DFT results

formula	space group	case	functional	remark	result	experimental value
vacancy-ordered double perovskite cesium hexabromotellurate(IV)	-	Se-on-Br substitution, 1 of 24 replaced	optPBE-vdW	-	substitution energy 2.33 eV	-
Mo₂GaC MAX phase	-	Ru-on-Mo substitution, 1 of 16 replaced	LDA	-	density of states within about 0.4 eV of the Fermi level 0.605 states/eV per atom	-
orthorhombic Hf₃GaN (110)	Cmcm	9.5 Å thick	PBEsol	-	work function 3.53 eV	-
rhombohedral MgSc₂GeO₆	R3	Zr-on-Sc substitution (site 1 of 2), 1 of 14 replaced	PBEsol	doubtful: the moment doesn't fit the electron count, so bands are partly filled on this k-mesh	net spin moment of the cell 0.750 μB; largest spin moment on one atom 0.092 μB	-
tetragonal ordered Hf₀.₂Zr₀.₈Co	P4/mmm	Na-on-Zr substitution (site 1 of 2), 1 of 16 replaced	PBEsol	-	density of states within about 0.4 eV of the Fermi level 0.942 states/eV per atom; spin polarisation near the Fermi level -0.88 %	-
CoAl2S4	I41/amd	Hg substituting for Al, 1 in 8	HSE06	not the ground state; doubtful: it includes the strain energy of another functional's geometry	substitution energy 4.51 eV	-
rhombohedral Y₃Zr₃TaN₈	R-3m	Nb-on-Zr substitution, 1 of 12 replaced	r2SCAN	doubtful	substitution energy 1.51 eV	-
trigonal SnP₂O₆F₂	P-3	Si-on-P substitution, 1 of 6 replaced	DD-r2SCANH	-	theoretical widest gap near the Fermi level 5.479 eV; theoretical gap between filled and empty levels 3.299 eV; net spin moment of the cell 1 μB; largest spin moment on one atom 0.317 μB	-
triclinic Mo₄S₂Se₃Te₃	P1	-	r2SCAN+D3(BJ)	-	theoretical widest gap near the Fermi level 0.819 eV; theoretical gap between filled and empty levels 0.819 eV	-
CsAlSe2	C2/c	(001) surface, 22.2 Å film	HSEsol	-	theoretical band gap 3.45 eV	-
cubic thallium monochloride	Fm-3m	-	r2SCAN	-	theoretical widest gap near the Fermi level 2.717 eV; theoretical gap between filled and empty levels 2.717 eV	TlCl (CsCl structure, Pm-3m): band gap = 3.25 eV (4.2 K, indirect, X6+ to R6-)
monoclinic ZrTi₃V₂C₆ (100)	C2/m	13.7 Å thick	PBEsol	-	surface energy 3.72 J/m²	-
trigonal Ti₃TaSn₂ (10-10)	P-3m1	8.1 Å thick	HSE06	doubtful: it includes the strain energy of another functional's geometry	surface energy 1.86 J/m²	-
rhombohedral HfZrVTe₆	R3	-	r2SCAN+D3(BJ)	-	density of states within about 0.4 eV of the Fermi level 0.458 states/eV per atom; spin polarisation near the Fermi level 54.34 %; largest spin moment on one atom 2.037 μB	-
monoclinic PtPd₆Au₂ (100)	C2/m	12.5 Å thick	LDA	-	work function 5.24 eV	-
cubic TiW₂Mn	F-43m	-	optB88-vdW	-	density of states within about 0.4 eV of the Fermi level 0.684 states/eV per atom	-
tetragonal Pt₂CuGa (100)	I4/mmm	4.0 Å thick	MS-PBEl	doubtful: it includes the strain energy of another functional's geometry	surface energy 1.83 J/m²	-
monoclinic ScTaS₄	P2/m	nanosheet, 3 monolayers	sX-LDA	doubtful: this k-mesh is coarse for a metal	electron affinity 6.30 eV	-
rhombohedral Ti₂Mo₅	R-3m	vanadium-on-Mo substitution (site 2 of 3), 1 of 20 replaced	r2SCAN	-	substitution energy 0.21 eV	-
LaRh2NiGa4	R-3m	-	BEEF-vdW	-	density of states within about 0.2 eV of the Fermi level 0.493 states/eV per atom	-
SnGe2Se2Te	P3m1	Sb substituting for Ge (site 2 of 4), 1 in 12	r2SCAN	-	theoretical widest gap near the Fermi level 0.218 eV; theoretical gap between filled and empty levels 0.000 eV	-
In3Ga4AsSb6	Cm	neutral Ga vacancy (site 3 of 4), 42-atom cell	HSE06	-	theoretical gap between filled and empty levels 0.000 eV	-
Au2PdSn	I-4m2	(100) surface, 8.2 Å film	HSE06	-	theoretical band gap 0.00 eV	-
trigonal CsRb₂Na₁₅As₆	P31m	-	r2SCAN+rVV10	doubtful: the gap is so narrow that the bands may be inverted	mean electron effective mass 0.09 electron masses	-
Sc2InN	Cmcm	(001) surface, 9.0 Å film	r2SCAN	-	surface energy 1.07 J/m²	-
orthorhombic Rb₂TiF₅ (010)	Immm	15.8 Å thick	SCAN+rVV10	doubtful: it includes the strain energy of another functional's geometry	surface energy 0.45 J/m²	-
rhombohedral Ba₂AuP	R3m	-	SevenNet-0 (machine-learned potential)	-	lowest optical phonon at the zone centre (negative if imaginary) 46.60 cm⁻¹	-
monoclinic SnGe₂ (100)	C2/m	d_slab = 18.9 Å, hydrogen termination	r2SCAN	-	electron affinity 4.13 eV	-
tetragonal HfPd₅In₄	P4/mmm	-	r2SCAN+D3(BJ)-ATM+SOC	-	density of states within about 0.2 eV of the Fermi level 0.332 states/eV per atom	-
monoclinic PtNi₂	C2/m	-	LDA	-	net magnetic moment 0.55 μB per atom	-
monoclinic TaW₃SSe₇	Cm	-	HSE06+D3(BJ)	-	density of states within about 0.4 eV of the Fermi level 0.187 states/eV per atom	-
RbSbF3Br	P-1	(010) surface, 6.8 Å film	r2SCAN+D4	doubtful: it includes the strain energy of another functional's geometry	surface energy 0.19 J/m²	-